| Crystal | System | Method | Remark | Result |
|---|---|---|---|---|
| parallel bilayer of GaSe-type AlTe on InSe in AbbA AbbA stacking | sites lettered from the bottom, anions in capitals, strained to a common lattice | optB86b-vdW | not checked against measurements; sensitive to the choice of valence shells | E − E(AbbA BccB) 90.15 meV per unit cell; distance from the top atomic plane of the lower layer to the bottom atomic plane of the upper layer 3.965 Å |
| parallel bilayer of InSe in AbbA AbbA stacking | at -4% biaxial strain, sites lettered from the bottom, anions in capitals | HSE06-D3(BJ) on r²SCAN+rVV10 geometries | not checked against measurements; sensitive to the layer spacing, which this method didn't relax | E − E(AbbA BccB) 117.17 meV per unit cell |